Computed values

Formula; Case; Functional; Remark; Outward kinetic energy left to the SiBr3 once it has escaped (estimated after a recoil of 2.623 eV) [eV]
initially bare Si(100), with buckled dimers (p(2×2)), then modified (added Br: 8.5 per nm²); recoil ejection of SiBr3 from the surface, kick along the outward normal to the group SiBr3 as a whole, which has 1 Si-Si bond to the surface and whose Si lies 1.48 Å below the highest atom, 1.18 nm² cell at 0 K; r2SCAN molecular dynamics; "not checked against measurements; may be off, as the trajectory didn't conserve energy well"; 0.10